DFT results

formula & case & method & remark & result \\
\hline
a Ge dangling bond (backed by three Ge) with B in place of the Ge near the interface of GeO2 on Ge(001) & 0.8 Å into the Ge from interface 1 & DFT-r2SCAN & one site in one model; the same calculation in HSE06 missed its lab check & transition level above valence band of Ge (0/-1) 0.08 eV \\
interstitial H near the interface of HfO2 on Ge(001) & 0.2 Å into the amorphous HfO2 from interface 1, the upper (001) face of Ge against HfO2, bonded to 1 O at charge +1, bonded to 1 O at charge -1 & TASK & one site in one model; a metastable level in HSE06; includes a wider rearrangement of the stack; the H stays a proton, with its electrons on the stack's own atoms; the same calculation in HSE06 missed its lab check & transition level above valence band of Ge (0/-1) 0.26 eV \\
an O vacancy with added 2 H near the interface of Al2O3 on Ge(001) & 0.4 Å into the amorphous Al2O3 from interface 1, the upper (001) face of Ge against Al2O3 & TASK & one site in one model; the passivant doesn't stay bonded at the defect; includes a wider rearrangement of the stack; its rebonding leaves an atom further out short of a bond; the same calculation in HSE06 missed its lab check & transition level above valence band of Ge (+2/0) 0.02 eV \\
Ge DB backed by three Ge atoms near the Ge(001)/SiO2 interface & d_int = 1.0 Å (in Ge, from interface #2) & DFT-HSE06 & one site in one model; one charge is only metastable; this method failed its lab check on Si and SiC & transition level above valence band of Ge (+1/0) -0.45 eV; transition level below conduction band of Ge (+1/0) 1.12 eV; transition level above valence band of amorphous SiO2 (+1/0) 3.31 eV; transition level below conduction band of amorphous SiO2 (+1/0) 4.16 eV; transition level above valence band of Ge (0/-1) -0.07 eV; transition level below conduction band of Ge (0/-1) 0.74 eV \\
Ge vacancy near the interface of pseudomorphic Ge on Si(001) & 2.2 Å on the Ge side of interface 1, site bonded to 4 Ge atoms & TASK & one site in one model; the same calculation in HSE06 missed its lab check & transition level above valence band of Ge (-1/-2) 0.24 eV \\